First-principles data

According to PW91, ZrHf$_{3}$O$_{8}$ [No. 111] ((001) biaxial strain, ε = +1%) has an electron band mass of 0.86 m_e. According to LDA, InGa3N4 [R3m] has an electron band mass of 0.08 m_e.